With r2SCAN shifted to the HSE06 gap, we obtain for In1 Nb1 O8 P2 [C2/m, monoclinic] a zero-frequency electronic refractive index of 1.89, a high-frequency dielectric constant ε_∞ of 3.58, a n at 589 nm of 1.97, a birefringence Δn at long wavelengths of 0.058, a birefringence value (Δn) at λ = 589 nm of 0.086 and a ν_d of 13.
With r2SCAN shifted to the HSE06 gap, we obtain for B4 Cs1 H16 Y1 [I41/a, tetragonal] a zero-frequency electronic refractive index of 1.56, a high-frequency dielectric constant ε_∞ of 2.44, a n at 589 nm of 1.58, a birefringence Δn at long wavelengths of 0.009, a birefringence value (Δn) at λ = 589 nm of 0.010 and a ν_d of 44.
Calculations on TlF3 [Pnma] with r2SCAN shifted to the HSE06 gap yield a zero-frequency electronic refractive index of 1.78, a high-frequency dielectric constant ε_∞ of 3.16, a n at 589 nm of 1.82, a birefringence Δn at long wavelengths of 0.074, a birefringence value (Δn) at λ = 589 nm of 0.073 and a ν_d of 22.
Calculations on Cl2 H1 N3 Sr6 [P-3m1, trigonal] with r2SCAN shifted to the HSE06 gap yield a zero-frequency electronic refractive index of 2.10, a high-frequency dielectric constant ε_∞ of 4.40, a n at 589 nm of 2.22, a birefringence Δn at long wavelengths of 0.024, a birefringence value (Δn) at λ = 589 nm of 0.037 and a ν_d of 9.8.
With r2SCAN+rVV10 shifted to the HSE06 gap, we obtain for ordered CsI0.2Br0.8 [I4/mmm, tetragonal] a zero-frequency electronic refractive index of 1.64, a high-frequency dielectric constant ε_∞ of 2.68, a n at 589 nm of 1.67, a birefringence Δn at long wavelengths of 0.000, a birefringence value (Δn) at λ = 589 nm of 0.000 and a ν_d of 34.
With r2SCAN+rVV10 shifted to the HSE06 gap, we obtain for C7H9NO2 [P-1] a zero-frequency electronic refractive index of 1.74, a high-frequency dielectric constant ε_∞ of 3.03, a n at 589 nm of 1.78, a birefringence Δn at long wavelengths of 0.278, a birefringence value (Δn) at λ = 589 nm of 0.309 and a ν_d of 29.
Calculations on ZrO2 [C2/m] with r2SCAN shifted to the HSE06 gap yield a zero-frequency electronic refractive index of 1.93, a high-frequency dielectric constant ε_∞ of 3.73, a n at 589 nm of 1.97, a birefringence Δn at long wavelengths of 0.071, a birefringence value (Δn) at λ = 589 nm of 0.076 and a ν_d of 39. Experiment gives ZrO2 (baddeleyite, P21/c) a size of the birefringence of 0.07 (greatest minus least index). Experiment gives ZrO2 (phase not stated) a refractive index of 2.13. Experiment gives ZrO2 (tetragonal, P42/nmc) an electronic permittivity of 4.9 (orientation average).
With r2SCAN shifted to the HSE06 gap, we obtain for Eu1 K1 O4 P1 [Pnma, orthorhombic] a zero-frequency electronic refractive index of 1.69, a high-frequency dielectric constant ε_∞ of 2.85, a n at 589 nm of 1.71, a birefringence Δn at long wavelengths of 0.015, a birefringence value (Δn) at λ = 589 nm of 0.016 and a ν_d of 42.
Calculations on Sr2PmPaS6 (strontium promethium protactinium sulfide) [P21/c, monoclinic] with r2SCAN+rVV10 shifted to the HSE06 gap yield a zero-frequency electronic refractive index of 2.36, a high-frequency dielectric constant ε_∞ of 5.57, a n at 589 nm of 2.51, a birefringence Δn at long wavelengths of 0.029, a birefringence value (Δn) at λ = 589 nm of 0.034 and a ν_d of 11.
With r2SCAN shifted to the HSE06 gap, we obtain for BaAc2H8 (barium actinium hydride) [Immm, orthorhombic] a zero-frequency electronic refractive index of 2.24, a high-frequency dielectric constant ε_∞ of 5.00, a n at 589 nm of 2.36, a birefringence Δn at long wavelengths of 0.030, a birefringence value (Δn) at λ = 589 nm of 0.045 and a threshold energy for direct absorption of 1 per micrometer of 3.61 eV.
Calculations on LiCuIn2Te4 (lithium copper indium telluride) [I-4, tetragonal] with r2SCAN+rVV10 shifted to the HSE06 gap yield a zero-frequency electronic refractive index of 2.86, a high-frequency dielectric constant ε_∞ of 8.18, a n at 589 nm of 3.45, a birefringence Δn at long wavelengths of 0.054, a birefringence value (Δn) at λ = 589 nm of 0.124 and a threshold energy for direct absorption of 1 per micrometer of 1.61 eV.
With r2SCAN+rVV10 shifted to the HSE06 gap, we obtain for Cs2CuPuI6 [C2/m] a zero-frequency electronic refractive index of 1.95, a high-frequency dielectric constant ε_∞ of 3.81, a n at 589 nm of 2.02, a birefringence Δn at long wavelengths of 0.056, a birefringence value (Δn) at λ = 589 nm of 0.096 and a threshold energy for direct absorption of 1 per micrometer of 2.64 eV.
Calculations on Br7 In3 Se1 [P3m1, trigonal] with r2SCAN+rVV10 shifted to the HSE06 gap yield a zero-frequency electronic refractive index of 2.13, a high-frequency dielectric constant ε_∞ of 4.53, a n at 589 nm of 2.22, a birefringence Δn at long wavelengths of 0.034, a birefringence value (Δn) at λ = 589 nm of 0.035 and a ν_d of 15.
With r2SCAN shifted to the HSE06 gap, we obtain for CdSb-type ZnAs a zero-frequency electronic refractive index of 3.86, a high-frequency dielectric constant ε_∞ of 14.9, a n at 589 nm of 4.71, a birefringence Δn at long wavelengths of 0.324, a birefringence value (Δn) at λ = 589 nm of 0.753 and a threshold energy for direct absorption of 1 per micrometer of 1.40 eV.
Calculations on Se2Br2 [Aea2] with r2SCAN+rVV10 shifted to the HSE06 gap yield a zero-frequency electronic refractive index of 2.52, a high-frequency dielectric constant ε_∞ of 6.34, a n at 589 nm of 2.85, a birefringence Δn at long wavelengths of 0.428, a birefringence value (Δn) at λ = 589 nm of 0.516 and a threshold energy for direct absorption of 1 per micrometer of 2.59 eV.
With r2SCAN+U shifted to the HSE06 gap, we obtain for Ra2FeWO6 (radium iron tungsten oxide) [I4/mmm, tetragonal] a zero-frequency electronic refractive index of 2.21, a high-frequency dielectric constant ε_∞ of 4.89, a n at 589 nm of 2.31, a birefringence Δn at long wavelengths of 0.032, a birefringence value (Δn) at λ = 589 nm of 0.055 and a threshold energy for direct absorption of 1 per micrometer of 2.99 eV.